crystal & symmetry & system & theory & remark & result & observed \\
\hline
AgAlS2 & R3m & - & HSE06+BSE & - & reflectance at 589 nm 23.89 %; refractive index at 589 nm 2.912 & AgAlS2 (chalcopyrite, I-42d): refractive index = 2.3 \\
LaFeNb2O7Br & P4/mmm & - & v2-sregTM & - & magnetic moment 0.34 μB per atom & - \\
antifluorite magnesium germanide & Fm$\bar{3}$m & - & PET-OMat-S (machine-learned potential) & - & lowest optical phonon at the zone centre (negative if imaginary) 204.8 cm⁻¹ & - \\
WZ aluminum arsenide & - & under uniaxial strain of -1% in the [0001] direction & PBEsol & - & lattice constant a 4.016 Å; lattice constant c 6.522 Å; density 3.714 g/cm³; mean distance to the nearest neighbour 2.455 Å; shortest distance from Al to its first shell of neighbours 2.455 Å; longest distance from Al to its first shell of neighbours 2.455 Å & unstrained AlAs (F-43m): density = 3.7 g/cm³ \\
PtV2Ge4 & R-3m & - & HISS & - & magnetic moment 0.71 μB per atom & - \\
Sn4Se3Te & - & sheet, on the lattice of Ge4Se3Te & HSEsol & doubtful: the cells may differ in a second way, such as a distortion that only some of them made, so their differences needn't come from the stated change & electron effective mass 0.42 electron masses & - \\
Ni$_5$AgCu$_4$Bi$_2$ & Cm & - & r2SCAN & - & volume 13.7 Å³ per atom & - \\
KRbU2O6 & Fm-3m & - & PBEsol & - & largest spin moment on one atom 1.053 μB; median energy of the optical transitions 6.478 eV & - \\